Computed values

| formula | space group | method | remark | result |
|---|---|---|---|---|
| Co2Si(001) on a MgS(100) substrate | - | r²SCAN+rVV10 | - | shortest nearest-neighbour distance across the interface 2.28 angstrom; interfacial dipole 1.14 eV |
| KH(100)/RbF(100) heterointerface | - | r²SCAN+rVV10 with HSE06 band edges | - | valence band offset ΔE_v (positive if lower in the substrate) 3.65 eV; conduction band offset ΔE_c (positive if lower in the substrate) 0.414 eV |
| CsF(100)/SnSe(010) [Cmcm] heterointerface | - | r²SCAN+rVV10 with HSE06 band edges | - | valence band offset ΔE_v (positive if lower in the substrate) -3.20 eV; conduction band offset ΔE_c (positive if lower in the substrate) 3.66 eV |
| Ga(010) on YVO4(100) (zircon structure) | - | r²SCAN+rVV10 | this method failed a lab check: a work of adhesion's change between two substrates | interfacial cleavage energy 0.600 J/m^2; work of adhesion (capped at twice the metal surface energy) 0.601 J/m^2; contact angle θ 123 ° |
| MgF2(100) on a GeSe(100) substrate | - | r²SCAN+rVV10 | - | work of separation (WoS) 0.213 J/m^2; shortest nearest-neighbour distance across the interface 2.94 angstrom; interfacial dipole 0.0352 eV |
| CuBr(110) on a BeTe(110) substrate | - | r²SCAN+rVV10 | - | work of separation (WoS) 0.791 J/m^2; shortest nearest-neighbour distance across the interface 2.31 angstrom; interfacial dipole -0.172 eV |
| Fm-3m Mg2Si(110) on P-4m2 InGaSb2(112) [zincblende (110)] | - | r²SCAN+rVV10 | - | work of separation (WoS) 1.40 J/m^2; shortest nearest-neighbour distance across the interface 2.49 angstrom; interfacial dipole -0.556 eV |
| orthorhombic BBa2FN2 | Pnma | r2SCAN | - | bulk modulus 62 GPa |
| Fm-3m Li2O(111) on P-3m1 Pr2O3(0001) | - | r²SCAN+rVV10 | - | work of separation (WoS) 0.532 J/m^2; shortest nearest-neighbour distance across the interface 1.97 angstrom; interfacial dipole -0.823 eV |
| Sr(0001) on a Nb3Si2(111) substrate | - | r²SCAN+rVV10 | - | work of separation (WoS) 1.93 J/m^2; shortest nearest-neighbour distance across the interface 2.94 angstrom; Φ(film) − Φ(substrate) -2.03 eV |
| Mo(110) on top of Y2O3(110) | - | r²SCAN+rVV10 | - | separation between the metal and substrate slabs 2.31 angstrom |
| Bi(01-12)–ML MoTe2 interface | - | r²SCAN+rVV10 with HSE06 band edges | this method failed a lab check: a barrier's change between two contacts, against spectra | Φ_Bn 0.489 eV; Φ_Bp 0.887 eV |